DFT results

crystal & system & theory & remark & thermodynamic threshold energy at 0 K [eV] \\
\hline
the gas-phase dissociative ionization e⁻ + Hf(NCO)2 → Hf(NCO)⁺ + NCO + 2 e⁻ & - & PBE0-D3(BJ)//ωB97X-D3(BJ) & not checked against measurements & 12.02 \\
gas-phase electron–NH$_2$ collision process yielding the NH⁺ fragment ion, a neutral H atom and 2 free electrons & - & PBE0-D3(BJ)//ωB97X-D3(BJ) & not checked against measurements; a ground state's spin is unsure & 17.60 \\
dissociative electron attachment to gas-phase ReO$_3$(NH$_2$) yielding O⁻ and ReO$_2$(NH$_2$) & - & CCSD(T)//ωB97X-D3(BJ) & not checked against measurements; some of this molecule's thresholds have a large triples correction & 4.39 \\
the gas-phase dissociative ionization e⁻ + MoO2H2 → MoO2H + H⁺ + 2 e⁻ & - & PBE0-D3(BJ)//ωB97X-D3(BJ) & not checked against measurements & 16.53 \\
the gas-phase dissociative ionization e⁻ + iPr-fmd → (CH3)2CHNCH⁺ + NiPr + 2 e⁻ & parent molecule: the neutral radical of the N,N'-diisopropylformamidinato ligand & CCSD(T)//ωB97X-D3(BJ) & not checked against measurements & 9.63 \\
the gas-phase dissociative ionization e⁻ + AlH2(NMe3) → AlH2 + NMe3⁺ + 2 e⁻ & - & r²SCAN-D4//ωB97X-D3(BJ) & not checked against measurements & 8.69 \\
reaction Ni(CO)$_3$(OH$_2$)(g) + e⁻ → Ni(CO)$_2$(OH$_2$)⁺(g) + CO(g) + 2e⁻ & - & ωB97M-V//ωB97X-D3(BJ) & not checked against measurements; far from the other functionals; the double hybrid and the other functionals disagree & 7.43 \\
the gas-phase ion-pair formation e⁻ + InMe3(PMe3) → InMe3⁻ + PMe3⁺ + e⁻ & - & r²SCAN-D4//ωB97X-D3(BJ) & not checked against measurements & 7.92 \\
gas-phase dissociative ionization e⁻ + MgCp(SH) → MgCp⁺ + SH + 2 e⁻ & - & B2GP-PLYP-D3(BJ)//ωB97X-D3(BJ) & not checked against measurements & 10.17 \\
the gas-phase dissociative electron attachment e⁻ + C2F6 → C2F5 + F⁻ & parent molecule: hexafluoroethane & CCSD(T)//ωB97X-D3(BJ) & not checked against measurements & 2.03 \\
reaction Hf(CF$_3$)Cl$_3$(g) + e⁻ → HfCl$_3$⁺(g) + CF$_3$(g) + 2e⁻ & - & r²SCAN-D4//ωB97X-D3(BJ) & not checked against measurements & 10.76 \\
dissociative electron ionisation of an isolated WCl$_5$(NCO) molecule giving neutral WCl$_4$(NCO), Cl⁺ and 2 outgoing electrons & - & B2GP-PLYP-D3(BJ)//ωB97X-D3(BJ) & not checked against measurements & 15.33 \\
dissociation of gas-phase NClBr on electron capture into neutral Cl and a loose fragment complex of overall formula NBr⁻ & - & r²SCAN-D4//ωB97X-D3(BJ) & not checked against measurements & 0.97 \\
the gas-phase dissociative electron attachment e⁻ + SiCl3(NCO) → SiCl3 + NCO⁻ & - & B2GP-PLYP-D3(BJ)//ωB97X-D3(BJ) & not checked against measurements & 1.56 \\
gas-phase dissociative ionization e⁻ + HfCpBr2 → HfBr2 + Cp⁺ + 2 e⁻ & - & B2GP-PLYP-D3(BJ)//ωB97X-D3(BJ) & not checked against measurements & 13.02 \\
dissociative ionization of gaseous RhH(PF$_3$)$_3$ by electron impact to give RhH(PF$_3$)$_2$ + PF$_3$⁺ + 2 e⁻ & - & B2GP-PLYP-D3(BJ)//ωB97X-D3(BJ) & not checked against measurements & 13.13 \\